optB88-vdW//r²SCAN+rVV10 gives the reaction O-H* + Ru(PhEt)(Et-chd) → O-Ru(Et-chd)(PhEt·H)* (Ru(PhEt)(Et-chd) = (1-ethyl-1,4-cyclohexadiene)(ethylbenzene)ruthenium) on methylated amorphous SiO2 (a model of SiOCH), with 2.8 Si-CH3 and 1.4 OH per nm² (1.45 nm² cell) (remark: r2SCAN+rVV10 missed its lab check on barriers; a lower path may exist; one patch of a glass that a learned potential made; the slab may have a lower form) a ΔE‡ (from the adsorbed state) of 1.33 eV and a TS energy relative to separated reactants of 0.19 eV.
HSE06-D3(BJ)//r²SCAN+rVV10 predicts that the reaction BH3(g) → BH2* + H* (dissociative adsorption; BH2 goes to the Si rest atom and H to the Si adatom) at an adatom and the nearest rest atom (bare Si and bare Si) on clean Si(111)-2×2 adatom surface (surface cell area 1.54 nm²) (remark: r2SCAN+rVV10 missed its lab check on barriers) has a transition-state energy relative to the adsorbed state of 0.56 eV, a transition state energy with respect to the isolated reactants of -1.06 eV and a barrier for the reverse reaction of 0.76 eV.